Calculated properties

At the DFT-LDA level, the Ge$_{\mathrm{Ga}}$ defect in GaPt$_{3}$Ba$_{2}$ [Pmm2, #25] (on 1 of 4 sublattice sites) (remark: doubtful: it includes the strain energy of another functional's geometry) shows a substitution energy of -0.1 eV.
According to DFT (PBEsol), Zn substituting for Ga in AgCuGa [P-6m2] (1 in 12) (remark: doubtful) has a substitution energy of -0.2 eV.
At the DFT (r2SCAN) level, the Si$_{\mathrm{Ga}}$ defect (site 4 of 4) in Al$_{3}$Ga$_{4}$InAs$_{8}$ [Pm, #6] (on 1 of 16 sublattice sites) (remark: doubtful) shows a substitution energy of 1.6 eV.
At the r²SCAN+SOC level, the Ti$_{\mathrm{Pt}}$ defect in NiAs-type SnPt [P6$_{3}$/mmc, #194] (on 1 of 16 sublattice sites) (remark: doubtful) shows a substitution energy of 1.0 eV.
According to DFT-LDA, the In$_{\mathrm{Ge}}$ defect (site 1 of 6) in Ge$_{3}$Si [R3m, #160] (on 1 of 24 sublattice sites) (remark: doubtful: it includes the strain energy of another functional's geometry) has a substitution energy of 0.8 eV.
According to hybrid DFT (HSE06), the Os$_{\mathrm{Fe}}$ defect in Al$_{3}$Fe [P4$_{2}$/mnm, #136] (on 1 of 8 sublattice sites) has a substitution energy of -1.9 eV.
According to DFT (PBEsol), the Ga$_{\mathrm{Si}}$ defect (next to 1 C) in Si$_{6}$CGe$_{5}$ [C222, #21] (on 1 of 12 sublattice sites) has a substitution energy of 0.1 eV.
According to AM05, Fe substituting for Ti in beta-Ti3Au [Pm-3n] (1 in 24) (remark: doubtful: it includes the strain energy of another functional's geometry) has a substitution energy of 0.5 eV.